Computed values

B3LYP run on monoclinic TaZnO3F in Pc, #7 finished: calculated band gap E_g = 5.9 eV
r2SCAN run on tetragonal InAu2Gd2 in P4/mbm, #127 finished: maximum magnetic moment on an individual atom = 7.11 Bohr magnetons, magnetization = 1.44 T, abs((N_↑ − N_↓)/(N_↑ + N_↓)) at E_F = 19 %